r²SCAN gives Zr3Pd2PtAl3 in P-62m a 3p-projected electron count per Al site in the occupied bands of 2.4 and a barycentre of the filled part of the Al 3p band referenced to the Fermi energy of -2.98 eV.

r²SCAN gives HfIrAuZn in I-4m2 a shortest Hf–Au bond length of 2.82 Å, a shortest Hf–Ir bond length of 2.82 Å and a shortest Ir–Zn bond length of 2.82 Å.

r²SCAN predicts that MoFeSn in F-43m has an electron DOS mass mde of 0.39 m₀, an effective density of states in the conduction band at 300 K of 6.1e+18 cm^-3, an energy difference between the first and second conduction bands of 1.06 eV, an effective mass of holes of 1.0 m₀, a valence-band density-of-states effective mass of 5.1 m₀ and an effective valence band density of states (300 K) of 2.9e+20 cm^-3.

r²SCAN predicts that lanthanum metaborate (LaB3O6) in C2/c has a r2SCAN Eg w/o SOC of 5.43 eV.

r²SCAN gives LaIrCuGa2 in P4/nmm a 5d-projected electron count per La site in the occupied bands of 2.1, a barycentre of the filled part of the La 5d band referenced to the Fermi energy of -2.67 eV, a 4f-projected electron count per La site in the occupied bands of 0.2, a barycentre of the filled part of the La 4f band referenced to the Fermi energy of -1.80 eV, a 5d-projected electron count per Ir site in the occupied bands of 8.0 and a barycentre of the filled part of the Ir 5d band referenced to the Fermi energy of -2.66 eV.

r²SCAN predicts that TaNbVRh in P4mm has a magnitude of the V spin magnetic moment with spin-orbit coupling of 0.43 μB and a total ms (with SOC) of 0.32 μB per formula unit.

r²SCAN gives Nb6Mo5Co in Immm a stiffness coefficient c11 of 321 GPa, a stiffness coefficient c12 of 135 GPa, a stiffness coefficient c13 of 189 GPa, a stiffness coefficient c22 of 378 GPa, a stiffness coefficient c23 of 131 GPa and a stiffness coefficient c33 of 325 GPa.

r²SCAN gives vanadium aluminum carbide (V2AlC) in R3m an atomic volume of 11.8 Å^3/atom.